Within r²SCAN+U, LaCuO3(10-14) (space group R-3c) is found to have a γ_surf of 1.19 J m⁻².

Within r²SCAN, LaCo4B(10-12) (space group P6/mmm) is found to have a γ_surf of 1.80 J m⁻².

Within r²SCAN, Cu2Ga2Se3S(101) (space group C2) is found to have a γ_surf of 0.50 J m⁻².

Within r²SCAN, CePd2Sn2(101) (space group P21/m) is found to have a γ_surf of 1.10 J m⁻².

The (110) surface of LiAlTe2 (space group I-42d) was studied in r²SCAN+rVV10, where its γ_surf equals 0.49 J m⁻².

calcium ferrite-type CaAl2O4(110) was studied in r²SCAN, where its γ_surf equals 1.70 J m⁻².

Within r²SCAN+rVV10, In2TeS2(110) (space group I41md) is found to have a γ_surf of 0.49 J m⁻².

Within r²SCAN, the (131) surface of MnIr2 (space group Cmcm) is found to have a γ_surf of 2.39 J m⁻².

Within r²SCAN, Co2FeGa(210) (space group Fm-3m) is found to have a γ_surf of 2.45 J m⁻².

Within r²SCAN, RbLiCd3S4(010) (space group Cm) is found to have a γ_surf of 0.49 J m⁻².

The (211) surface of CoGa2 (space group P4/mmm) (no spin) was studied in r²SCAN+rVV10, where its γ_surf equals 1.73 J m⁻².

Mo3Ir(221) (space group Pm-3n) was studied in DFT-LDA, where its γ_surf equals 3.37 J m⁻².

Y3Ag(010) (space group Pnma) was studied in r²SCAN, where its γ_surf equals 1.17 J m⁻².

Within r²SCAN, Zr2FeCo3(21-31) (space group R-3m) is found to have a γ_surf of 2.34 J m⁻².

Within r²SCAN, V5Mn4Os(103) (space group P4/mmm) is found to have a γ_surf of 2.52 J m⁻².

The (010) surface of MgTa3Ru4 (space group Pmmm) was studied in r²SCAN, where its γ_surf equals 2.35 J m⁻².

Within r²SCAN, Co5GaS8(111) (space group F-43m) is found to have a γ_surf of 0.95 J m⁻².

Rb2Te(11-22) (space group P63/mmc) was studied in r²SCAN (remark: perhaps lowered by a distortion), where its γ_surf equals 0.22 J m⁻².

alpha-GeTe(01-12) (space group R3m) was studied in r²SCAN+rVV10, where its γ_surf equals 0.37 J m⁻².

Within r²SCAN+rVV10, Ag2MgSnTe4(001) (space group I-42m) is found to have a γ_surf of 0.31 J m⁻².

Within r²SCAN, Cs2LiSbCl6(221) (space group Fm-3m) (remark: perhaps lowered by a distortion) is found to have a γ_surf of 0.20 J m⁻².

C7H2N2S2F3(10-1) (space group P-1) was studied in r²SCAN+rVV10, where its γ_surf equals 0.14 J m⁻².

Within r²SCAN, the (001) facet of hedenbergite (CaFeSi2O6) (remark: perhaps lowered by a distortion) is found to have a γ_surf of 1.15 J m⁻².

Within r²SCAN, MgCdZn2Te4(102) (space group I-42m) is found to have a γ_surf of 0.31 J m⁻².